Computed values

## ZrHfO4 (Pc), nearest-neighbor Sr_Hf–C_O pair, polar orthorhombic phase, Hf and Zr in alternate (001) planes, charge -1, spin 1/2, on the O site with 2 Hf and 1 Zr at a mean 2.11 Å, about C1 symmetry, nucleus: Sr with 7 O at 2.36 to 3.06 Å and 1 C at 2.61 Å, part of the defect, 2.61 Å from the atom with the most spin
HSE06 results
remark: the isotropic part lacks core polarization
⁸⁷Sr hyperfine principal value A1 (ordered by increasing magnitude): 2.19 MHz
⁸⁷Sr hyperfine principal value A2 (ordered by magnitude): 3.95 MHz
⁸⁷Sr A-tensor principal value A3 (ordered by increasing magnitude): 4.71 MHz

## F at the Σ11 (113)[1-10] symmetric tilt grain boundary in fcc Al, substituting for Al, 1.08 solute atoms per nm²
r2SCAN + Landauer transport results
remark: this method missed its lab check on pure metals' clean boundaries; may not be converged
solute contribution to the specific grain boundary resistance: 0.056 fΩ m²
areal resistance: 0.402 fΩ m²
1 − T̄ (T̄ = mean electron transmission probability): 36.6 %
areal Landauer conductance: 0.9098 ×10¹⁵ S/m²

## NaCl-type Al0.75Sc0.25N with 8.33% Ca and 8.33% Hf substitution on the cation sublattice, fully relaxed Al28Sc12Hf4Ca4N48 supercell, one special quasi-random structure
HSE06 on r2SCAN+rVV10 geometries results
remark: not checked against measurements
valence band offset relative to the wurtzite phase (anion-aligned): 0.74 eV
CBM relative to wurtzite CBM (aligned at the anions): -0.78 eV

## amorphous Ta2O5 surface with an OH density of 4.7 nm⁻², reaction O-H* + O-Ti(NMe2)3* → (O)2Ti(NMe2)2* + HNMe2 (later ligand exchange; following O-H* + Ti(NMe2)4 → O-Ti(NMe2)3* + HNMe2; the grafted Ti is bonded to two O and one OH of the surface), surface cell area 1.27 nm²
HSE06-D3(BJ)//r2SCAN+rVV10 results
remark: not checked against measurements; one patch of a glass that a learned potential made
energy change of reaction, final state = separated products: -0.40 eV
reaction energy ΔE before by-product desorption, products adsorbed: -0.64 eV
energy required to desorb the gaseous product: 0.24 eV

## dicobalt hexacarbonyl tert-butylacetylene adsorbed on bare β-Si3N4(0001), coverage 0.67 per nm², reacted: split into Co2C12H9O6 (on N and Si) and H (on N), 1 C-H bond opened
ωB97M-V//r2SCAN+rVV10 results
remark: not checked against measurements; the surface is metastable, as it has a lower form; other products may be lower
energy of reactive adsorption from the gas phase, negative for exothermic adsorption: -7.28 eV

## amorphous Ga-Zn oxide (Ga:Zn = 5:1), O atom (bonded to 3 Ga and 1 Zn; to 3 Ga without the defect; 2.86 Å from the defect) at an O vacancy holding two H (charge 0; as two H on metals; the missing O was bonded to 3 Ga; nearest metals Ga at 1.9 Å, Ga at 2.1 Å, Ga at 2.6 Å, Ga at 3.0 Å and Ga at 3.4 Å)
LAK on r2SCAN geometries results
remark: such values missed their lab check; a learned potential made the glass
C_Q(¹⁷O): -3.35 MHz

## transition state of fluorine in-diffusion at the Ni–Si-terminated NiSi(111) surface, axes b < a < c, the most weakly bound atom of an adsorbed layer of 10.4 F atoms/nm² (8 per cell), with the others left on the surface, between its most stable site on the surface and that up to 2.15 Å deep
rev-vdW-DF2 results
remark: the saddle leads to a state with another adatom moved
largest shift in a host atom's position caused by all fluorine atoms in the cell: 1.02 Å
host deformation energy E_def (per cell, all F atoms combined): 3.08 eV

## amorphous In-Ga-O with In:Ga = 2:1, O atom (neighbours In at 2.08 Å (which has 6 O), In at 2.11 Å (6 O), In at 2.13 Å (5 O); 2.84 Å from the defect) at an O vacancy holding one H (charge -1; as H on metal; the missing O was bonded to 2 In and 1 Ga; nearest metals In at 1.9 Å, In at 2.0 Å, Ga at 2.8 Å, In at 3.4 Å and In at 3.4 Å)
r2SCAN results
remark: not checked against measurements; a learned potential made the glass; it may ionize in a larger cell; metals trap two of the electrons, and in HSE06 such forms are almost never as stable as charge +1; includes a lasting rearrangement of the glass; without the cell's charged background, about 0.2 eV higher per unit of positive charge; with the core hole its sign may differ
initial-state contribution to the O 1s binding energy shift from the average over O atoms in the defect-free film: -0.61 eV
defect-induced initial-state shift in the O 1s binding energy of the same atom: -0.97 eV

## bulk CuO (P21/c), etch reaction CuO(s) + 2 Hacnac(g) → Cu(acnac)2(g) + H2O(g) (acnac = 4-iminopent-2-en-2-olate)
rev-vdW-DF2//r2SCAN+rVV10 results
remark: only r2SCAN+rVV10 has a lab check's verdict; r2SCAN+rVV10 distorts this crystal's cell
ΔE_rxn per atom removed (overall reaction): 0.07 eV

## indium-doped GaN, hexagonal BN-like polymorph with planarity enforced, 16.7% cation-site doping, lattice-matched in plane to wurtzite (0001), biaxially strained by -2%, one SQS supercell (Ga40In8N48)
r2SCAN results
remark: not checked against measurements
relative energy (wurtzite film = 0): 621.7 meV per formula unit

## non-crystalline In–Ga–Zn oxide with [In]:[Ga]:[Zn] = 1:2:1, O atom (bonded to 3 In; 2.96 Å from the defect) at an O vacancy holding two H (charge +2; as one H on metal and a hydroxyl; the missing O was bonded to 1 In, 1 Ga and 1 Zn; nearest metals Zn at 1.9 Å, Ga at 2.1 Å, In at 2.9 Å, Ga at 3.3 Å and Ga at 3.3 Å)
r2SCAN results
remark: not checked against measurements; a learned potential made the glass; without the cell's charged background, about 0.2 eV higher per unit of positive charge; with the core hole its sign may differ
initial-state contribution to the O 1s binding energy shift from the average over O atoms in the defect-free film: -0.24 eV
defect-induced initial-state shift in the O 1s binding energy of the same atom: -0.10 eV

## non-crystalline HfO2 carrying 6.7 fluorine atoms per nm² of surface, C atom (bonded to 3 H and Al, and to Hf of the surface) of intact adsorbed AlMe3, adsorbed at a surface density of 0.84 × 10¹⁴ per cm²
HSE06 ΔSCF on r2SCAN+rVV10 geometries results
remark: its lab check passed, but had no case like this; one small patch, and a learned potential made the glass; the surface is metastable, as it has a lower form
C 1s BE (vs. E_vac of the adsorbate-free surface, one-point calibration to experiment): 289.24 eV

## F absorbed interstitially just under the (0001) surface of Ti, 1.9 fluorine atoms per nm², in the most stable of the sites lying up to 2.15 Å under the surface
r2SCAN+rVV10 on rescaled rev-vdW-DF2 geometries results
remark: the same calculation in rev-vdW-DF2 missed its lab check on pure metals; magnetic, but relaxed without spin
F absorption energy relative to gas-phase HF − ½ H2 (negative = exothermic): -0.74 eV
energy relative to adsorbed F: 2.55 eV

## rhombohedral TiBaO3, Nb_Ti center
r2SCAN results
dNN(Nb–O) at q = +1: 1.94 Å
Nb dopant offset from the lattice site at q = +1: 0.08 Å
dNN(Nb–O) at q = 0: 1.95 Å
Nb dopant offset from the lattice site at q = 0: 0.10 Å

## NbB2 (P6/mmm), Bi on B's site
optB86b-vdW on r2SCAN geometries results
remark: not checked against measurements
dissolution energy of Bi with elemental bulk Bi and B as reference states: 11.85 eV

## the gas-phase protolysis Hf(N(CH3)2)4 + (CH3)3CNH2 → Hf((CH3)3CNH)(N(CH3)2)3 + HN(CH3)2
ωB97X-D3(BJ) results
ΔrS(298 K, 1 bar): -7.2 J/(mol K)
change in zero-point energy on reaction: 1.6 kJ/mol